DFT results

formula & symmetry & system & theory & remark & result & measured \\
\hline
HfZr$_2$CN$_2$ & P3m1, trigonal & - & PET-OMAD-S (machine-learned potential) & - & bulk modulus 233 GPa & - \\
FeO & Fm-3m & -2% biaxial strain in the (001) plane & LDA & - & density 6.593 g/cm³; mean distance to the nearest neighbour 2.046 Å; shortest distance from O to its first shell of neighbours 2.046 Å; longest distance from O to its first shell of neighbours 2.160 Å; strain normal to the (001) plane 3.462 % & unstrained FeO (Fm-3m): density 5900 kg/m³ (293 K) \\
Ta2NbCN2 & Pm & - & rVV10 & - & volume 12.0 Å³/atom & - \\
LiMg$_2$ & P$\bar{6}$m2, hexagonal & - & WC & - & density of states within about 0.2 eV of the Fermi level 0.442 states/eV per atom & - \\
zinc(II) oxide & - & ultrathin sheet, in-plane strain: +3%, biaxial & PBE+D3 & - & ionization energy 4.53 eV & - \\
SnPtSe$_4$ & - & ultrathin sheet, in-plane strain: +2.25%, biaxial & rVV10 & - & electron affinity 4.76 eV & - \\
CoZnO2 & P3m1 & - & GGA-PBEsol & - & energy of formation -1.04 eV/atom & - \\
hcp Sc & P63/mmc & - & r²SCAN & - & density of states within about 0.2 eV of the Fermi level 1.931 states/eV per atom; mean Fermi velocity 2.367 10⁵ m/s & - \\
Mg7S6Se & Imm2 & - & LAK & doubtful: it includes the strain energy of another functional's geometry & energy of formation -1.66 eV/atom & - \\
Ga2AlBN4 & Pm & - & GGA-PBEsol & - & mean electron mass 0.36 m_e & - \\
Al8P7As & Cm & - & GGA-PBE & - & longitudinal speed of sound in a polycrystal 7.565 km/s; transverse speed of sound in a polycrystal 4.311 km/s; elastic Debye temperature 515.6 K & - \\
TiWO5 & I4mm & - & r²SCAN & - & energy of formation -2.57 eV/atom & - \\